Simulation summary

| formula | system | method | remark | result |
|---|---|---|---|---|
| (101)-oriented α-cristobalite SiO2 with 2.4 O–TMS and 2.4 OH surface groups per 100 Å² | band of the antisymmetric C-H stretch of CH3 bonded to Si (6 modes per cell) at the reacting site before the step O-H* + HfCl4 → O-HfCl3* + HCl, 1.6 nm² per periodic cell | r2SCAN+rVV10 | such values missed their lab check in r2SCAN+rVV10; one of several forms of this termination | lowest harmonic frequency in the band 3094 cm^-1; harmonic frequency ω of the band's highest-frequency mode 3121 cm^-1; harmonic wavenumber for polarization perpendicular to the surface 3100 cm^-1; ν̃_harm for in-plane polarised light 3110 cm^-1 |
| monoclinic hafnium dioxide | Ca-vacancy pair (CaHf–VO), charge 0, on the O site with 3 Hf at 2.04 to 2.14 Å, atom: Ca with 6 O at 2.19 to 2.34 Å, part of the defect | PBEsol ΔSCF on r2SCAN geometries | such values missed their lab check, which had only other elements | Ca 2p core-level shift with respect to Ca_Hf in the -2 charge state 0.94 eV |